Simulation summary

Crystal, System, Functional, Remark, Result
HF-induced splitting of Si(OH)3-OSi(OH)3 (SiO2 model cluster) at its Si–O bond with H3O⁺ as co-reactant under aqueous conditions, associative route in 1 M pre-associated etchant with 3 extra explicit solvent waters, LC-ωPBE-D3(BJ)/SMD//B3LYP-D4, this method missed its lab check, "Gibbs energy of the third intermediate relative to the separated reactants (adduct, 25 °C) 43.3 kJ/mol; Gibbs energy of the product complex relative to the separated reactants (25 °C) 16.8 kJ/mol"
SiH3N(CH3)2 adsorbed on Mo(321), -, r2SCAN+rVV10//rev-vdW-DF2, "the same calculation in rev-vdW-DF2 missed its lab check; some starts fell apart, so it may be short-lived", "adsorption energy (negative if bound) -3.34 eV; formation energy (against CH4(g), NH3(g), SiH4(g) and H2(g)) -1.48 eV"
gas-phase reaction CrO2(NH2)2 → CrO2(NH2) + NH2, -, ωB97M(2)//PBE0-D3(BJ), not checked against measurements, bond dissociation enthalpy at 298 K 306.8 kJ/mol
solid Sn(C9H15N2Si)Cl3 (C9H15N2Si has SMILES Cc1cccc([N-][Si](C)(C)C)n1), 4 formula units per primitive cell of the P-1 molecular crystal, rev-vdW-DF2, -, density 1.776 g/cm³